Simulation summary

a free-standing (-111) film of 5 cation layers cut from monoclinic (P21/c) HfO2 (bare) was studied in one-shot HSE06 on r2SCAN+rVV10 orbitals and geometries (remark: not checked against measurements), where its surface energy σ (mean of both faces) equals 1.13 J m-2 and its ΔE_tot w.r.t. the bulk P21/c phase equals 307.3 meV per cation.
Within one-shot HSE06 on r2SCAN+rVV10 orbitals and geometries, an unsupported 5-cation-layer ZrO₂ (100) slab cleaved from the tetragonal P42/nmc phase (Miller indices referred to a 3.6 × 3.6 × 5.2 Å cell, clean surface) (remark: not checked against measurements) is found to have a surface energy σ (mean of both faces) of 1.53 J m-2, a ΔE_tot w.r.t. the bulk P21/c phase of 809.9 meV per cation and a ΔE_bulk of the parent phase relative to the m-phase (P21/c) of 96.6 meV per cation.